Calculations on (001) cleavage through a layer of substitutional As on Si sites in molybdenum silicide (MoSi2) in I4/mmm (C11b structure, 2.44 As per nm² or 1 per 4 primitive cells of the plane, charge-neutral cell, cleaved between atomic planes 1.33 Å apart, Si-terminated on both sides) with DFT (r2SCAN) yield a normal traction Tn at rigid opening δ = 2.2 Å of 4.10 GPa.